crystal & space group & system & theory & remark & result \\
\hline
C$_{12}$H$_{12}$Br$_4$CuN$_2$ & P$\bar{1}$ & constrained to the C$_{12}$H$_{12}$Cl$_4$CuN$_2$ lattice & HSE06+D3(BJ) & doubtful: a missing or small moment may come from starting with too little spin, or none & density of states N(E) averaged over approximately E$_F$ ± 0.4 eV 0.077 states/eV per atom \\
Pd$_5$Bi & Cmme & +0.75% uniaxial strain parallel to [100] & DFT-HSE06 & - & density of states N(E) averaged over approximately E$_F$ ± 0.4 eV 0.406 states/eV per atom; strain-induced change in total energy 0.285 meV/atom; σ (uniaxial, tension positive) 0.761 GPa \\
CsUZrTe$_5$ & Pmma & under +2.25% shear between [001] and [010] & DFT-HSE06 & - & density of states N(E) averaged over approximately E$_F$ ± 0.4 eV 0.234 states/eV per atom; spin polarisation in the vicinity of the Fermi level 9.61 %; maximum site-projected spin moment 1.996 Bohr magnetons \\
Sn$_3$Si$_3$C$_4$Ge$_2$ & Cm & biaxial ε$_∥$ = -1.6%, (001) plane & DFT-r2SCAN & - & density of states N(E) averaged over approximately E$_F$ ± 0.4 eV 0.128 states/eV per atom; strain-induced change in total energy 6.654 meV/atom; average in-plane stress (σ$_{xx}$ + σ$_{yy}$)/2 (tensile > 0) -3.734 GPa \\